compound  symmetry  case  functional  remark  result
α-cristobalite SiO2(101) with 4.9 single silanols per nm²  -  band of the umbrella of CH3 bonded to Si (3 modes per cell) at the reacting site before the step O-SiMe3* + SiCl4 → O-SiCl3* + SiMe3Cl (earlier: SiMe3(NMe2) binds at O-H and loses NMe2 as HNMe2), 1.6 nm² cell  r²SCAN+rVV10  such values missed their lab check in r2SCAN+rVV10  lowest harmonic normal-mode frequency within the band 1268 cm⁻¹; position of the band's highest-lying mode in the harmonic approximation 1279 cm⁻¹
exchange reaction ReF6(g) + AlCl3(g) → ReClF5(g) + AlCl2F(g)  -  -  transition-state theory with Eckart tunneling on ωB97M-V//ωB97X-D3(BJ)  not checked against measurements; overstated, as the saddle lies below the reactants; strong spin-orbit coupling is left out  log10 k_HPL at 100 °C (k in cm³/molecule/s) -14.1; log10 k_HPL at 200 °C (k in cm³/molecule/s) -14.3; log10 k_HPL at 300 °C (k in cm³/molecule/s) -14.5; log10 k_HPL at 400 °C (k in cm³/molecule/s) -14.6
o-HfO2  Pca2_1, No. 29  pair made of hafnium-site yttrium and an oxygen monovacancy, charge +2, spin 1/2, on the O site with 3 Hf at a mean 2.10 Å, about C1 symmetry, nucleus: Hf with 7 O at 2.08 to 2.23 Å, 2.11 Å from the atom with the most spin  PBEsol on HSE06 geometries  the electron may be partly the host's own  net unpaired spin inside the atomic Voronoi polyhedron -0.005 electrons
F on O's site in amorphous Ga-Zn oxide (Ga:Zn = 1:2)  -  Fermi level at the conduction band minimum, against ½F2 and ½O2  HSE06 (relaxed in HSE06)  a learned potential made the glass; not checked against measurements  root-mean-square deviation of the formation energy from its site average, charge +1 0.31 eV
trigonal Al3Pt2  P-3m1, No. 164  freestanding 1.04-nm-thick (0001)-oriented thin film, 10 atomic layers, both faces Al-terminated and cut 0.97 Å above the next Pt layer  PBEsol on rescaled r²SCAN geometries  this method missed its lab check on elements' work functions  work function Φ 4.26 eV
monoclinic ZrO2  P21/c  Ni on Zr's site, charge 0, spin 1, about C1 symmetry, nucleus: Zr with 7 O at 2.05 to 2.28 Å, 3.87 Å from the atom with the most spin  r²SCAN on HSE06 geometries  not checked against measurements; a lower, rearranged state exists  ⁹¹Zr quadrupole coupling constant CQ -33.8 MHz
Aurivillius-phase SrBi2Ta2O9  Cmc21  W on Sr's site, with the pure elements as reservoirs  rev-vdW-DF2 with HSE06 band edges  not checked against measurements  E_form (EF at midgap) 2.83 eV; thermodynamically stable charge state at EF = E_VBM + Eg/2 4 e
amorphous indium gallium zinc oxide with an atomic ratio of In:Ga:Zn = 1:3:6  -  O atom (bonded to 1 In, 1 Ga and 1 Zn at 1.82 to 2.06 Å) (the 3rd highest in coupling of 3 such), defect-free, quenched sample 7  LAK on r²SCAN geometries  such values missed their lab check; a learned potential made the glass  ¹⁷O NMR quadrupolar coupling parameter C_Q 4.58 MHz